Calculated properties

According to DFT (r2SCAN), Ba<sub>4</sub>HfZrTi<sub>2</sub>O<sub>12</sub> (space group Amm2) (+2% equibiaxial strain in (100)) has an average electron effective mass of 0.91 mₑ. At the SCAN level, MgHfO<sub>3</sub> (space group P4mm) (cell parameters taken from MgTiO<sub>3</sub>) shows an average electron effective mass of 0.41 mₑ. At the GFN1-xTB (tight binding) level, AlB3P4 (space group P-43m) (+4.5% uniaxial strain along [111], other dimensions held) (remark: doubtful: the gap is so narrow that the bands may be inverted) shows an average electron effective mass of 0.06 mₑ. At the DFT (LDA) level, YAl<sub>2</sub>Cu<sub>3</sub>O<sub>6</sub> (space group C2/m) shows an average electron effective mass of 0.66 mₑ. According to DFT-PBE, Mg<sub>3</sub>N<sub>2</sub>O<sub>8</sub> (space group P2<sub>1</sub>/c) (-1% uniaxial deformation along [001]) has an average electron effective mass of 0.51 mₑ. At the MS2 level, GeTiO3 (space group R-3) shows an average electron effective mass of 1.45 mₑ. At the PBEsol+D3(BJ) level, a freestanding sheet of AlN shows an average electron effective mass of 0.50 mₑ. According to SCAN, BaSrHfGeO<sub>6</sub> (space group F-43m) has an average electron effective mass of 0.43 mₑ. At the DFT-PBEsol level, Hf<sub>2</sub>N<sub>2</sub>O (space group Cmc2<sub>1</sub>) shows an average electron effective mass of 0.85 mₑ. According to DFT-PBE, HfZr<sub>3</sub>O<sub>8</sub> (space group P-4m2) (-4.5% equibiaxial strain in (001), other strain components zero) has an average electron effective mass of 0.96 mₑ. According to DFT (LDA), Zn<sub>6</sub>Te<sub>5</sub>S (space group P31m) has an average electron effective mass of 0.11 mₑ. According to DFT-PBEsol, Y<sub>7</sub>AlN<sub>8</sub> (space group Cm) has an average electron effective mass of 0.51 mₑ. According to DFT-PBE, YSc<sub>2</sub>GaN<sub>4</sub> (space group Cm) (at a pressure of 8 GPa) has an average electron effective mass of 0.30 mₑ. According to GLLB-SC, WMoSe4 (space group P-6m2) has an average electron effective mass of 0.56 mₑ. At the DFT-PBE level, NaCuO (space group P4/mmm) shows an average electron effective mass of 0.57 mₑ. At the SCAN level, cubic RbCdF<sub>3</sub> shows an average electron effective mass of 0.44 mₑ. At the r2SCAN+D3(BJ) level, MgZnCl4 (space group P-4m2) (-1% uniaxial strain along [110]) shows an average electron effective mass of 0.45 mₑ. At the LAK level, MgO (space group P4<sub>2</sub>/mnm) (+2% axial strain along [001] at fixed cross-section) shows an average electron effective mass of 0.37 mₑ. At the DFT (r2SCAN) level, In8TeSSe6 (space group Cm) (-1.6% biaxial strain in the (100) plane) shows an average electron effective mass of 0.14 mₑ. According to DFT (r2SCAN), ScAlN2 (space group Cm) (-3% uniaxial strain along [001]) has an average electron effective mass of 0.81 mₑ. At the DFT-PBE level, Li4PH (space group I41/a) shows an average electron effective mass of 0.35 mₑ. At the WC level, half-Heusler ZrCoAs (remark: doubtful) shows an average electron effective mass of 1.12 mₑ. At the PBEsol+D3 level, MgSnO<sub>2</sub> (space group P4mm) (at a pressure of 2 GPa) shows an average electron effective mass of 0.44 mₑ. According to WC, YInN2 (space group R-3m) (on the lattice of ScInN2) has an average electron effective mass of 0.34 mₑ. At the DFT-PBE level, A-La<sub>2</sub>O<sub>3</sub> (+3% equibiaxial strain in (0001)) shows an average electron effective mass of 1.28 mₑ. According to rSCAN, stannite Cu<sub>2</sub>ZnSiS<sub>4</sub> has an average electron effective mass of 0.25 mₑ. According to LDA (VWN), moschelite (HgI) (space group I4/mmm) (at 3 GPa) has an average electron effective mass of 0.15 mₑ. At the DFT (r2SCAN) level, Sr<sub>3</sub>Bi<sub>2</sub>O<sub>8</sub> (space group R-3m) (cell parameters taken from Sr<sub>3</sub>V<sub>2</sub>O<sub>8</sub>) shows an average electron effective mass of 0.29 mₑ. According to DFT-PBE, GeSi<sub>3</sub>O<sub>8</sub> (space group P2/m) has an average electron effective mass of 0.44 mₑ. At the GFN1-xTB (tight binding) level, CTi<sub>3</sub>O<sub>8</sub> (space group P3m1) (remark: doubtful) shows an average electron effective mass of 2.09 mₑ. According to DFT-PBEsol, BaPbZr<sub>2</sub>O<sub>6</sub> (space group Pmm2) has an average electron effective mass of 0.62 mₑ. At the DFT-PBE level, GeTi<sub>2</sub>O<sub>6</sub> (space group C2) (remark: doubtful) shows an average electron effective mass of 1.82 mₑ.